Calculated properties

We ran r2SCAN+rVV10 on TaTiPN (I-4m2) (remark: doubtful: it includes the strain energy of another functional's geometry) and found that its energy of mixing from TaTiN2 and TaTiP2 in the P4/mmm structure is 314.6 meV/atom.